A top Al atom (originally bonded to 5 F) carrying 1 NH3 on alpha-AlF3(11-20) (1.39 nm² supercell) was studied in r2SCAN+rVV10, where its Bader atomic charge of Al equals 2.63 e, its combined Bader charge of the ligands equals 0.06 e, its Al atom outward displacement equals 0.16 Å, its shortest bond length between the Al atom and the surface equals 1.84 Å and its remaining back-bond count of the Al atom to the surface equals 4.
A top Al atom (originally bonded to 3 O and 3 F) carrying 2 H (the surface has 2 F fewer) on fluorinated α-Al2O3(0001), with 15.3 F per nm² (1.37 nm² cell) was studied in r2SCAN+rVV10, where its Bader atomic charge of Al equals 2.54 e, its combined Bader charge of the ligands equals -1.57 e, its Al atom outward displacement equals 0.02 Å, its shortest bond length between the Al atom and the surface equals 1.77 Å and its remaining back-bond count of the Al atom to the surface equals 4.